Computed values

HSE06 predicts that substitutional tantalum in diamond cubic silicon (charge -1, spin 1, about Td symmetry, nucleus: Ta with 4 Si at 2.49 Å, part of the defect and with the most spin) (remark: transition-metal guests' couplings missed their lab check; much of the isotropic part may be the PAW potential's error; the PAW potential made test molecules' isotropic parts too large; the orbital term is left out, and may be large; the isotropic part lacks core polarization; in a test radical the isotropic part was over 25% off the all-electron value) has an isotropic ¹⁸¹Ta hyperfine coupling a of -85.9 MHz.